1. LiNbO3-type ZnSnO₃ in R3c: r²SCAN+rVV10 computed band gap 2.02 eV [measured: band gap 3.4 eV]
2. rhombohedral Co₇Ni₆ in R3̄m: r²SCAN largest atomic moment 2.03 μB, magnetisation 1.41 T, size of the spin polarisation at Fermi level 70 %, lead of parallel spins over the best other order 28 meV per magnetic atom
3. monoclinic Mn₆AlSi in C2/m: r²SCAN (remark: the magnetic order is undecided) net moment 0.00 μB per atom
4. orthorhombic Bi₂Te₂S in Pnma: r²SCAN+rVV10 net moment 0.00 μB per atom
5. orthorhombic MgBeSe₂ in Pna2₁, carriers: electrons: a model fitted to full electron-phonon transport (PBEsol, on bands fitted to HSE06's) best power factor with electrons, as a mean over directions, by a model fitted to full matrix elements 4.8 μW/(cm K²)
6. Ba6SnNb4O18 in R-3m: GLLB-SC computed excess of the least direct gap over the band gap in GLLB-SC 0.00 eV
7. monoclinic K₂In₂Te₃(101̄) surface in C2/m: r²SCAN+rVV10 surface energy 0.33 J/m²
8. rhombohedral DySbTe₃ in R3m: r²SCAN+rVV10 lattice thermal conductivity in its best direction at 300 K by the Boltzmann equation in r2SCAN 2.95 W/(m K)
9. trigonal TaMn₃ in P3m1: r²SCAN volume 14.0 Å³ per atom
10. spinel ZnIn₂O₄: r²SCANh computed least direct gap 2.82 eV, density 6.77 g/cm³, energy above competing phases 32 meV/atom
11. rhombohedral PtS₂ in R3̄m: PBEsol, with HSE06's band energies weighted electron mobility, the mobility times the density-of-states mass to the power 3/2 430 cm²/(V s), electron mobility along c, where the crystal is tetragonal, trigonal or hexagonal 130 cm²/(V s)
12. orthorhombic La₃RhSe₂ in Immm, spin-orbit: if heavy: linear response in r²SCAN electron-phonon coupling λ 0.52